DFT results

With r2SCAN, we obtain for diffusion of the pair of substitutional C and a vacancy on Si sites along the Σ5 (310)[001] symmetric tilt grain boundary in fluorite CoSi2 (remark: not checked against measurements; not relaxed in its magnetic state) a segregation energy relative to the same defect in bulk CoSi2 (negative = favourable) of -2.91 eV.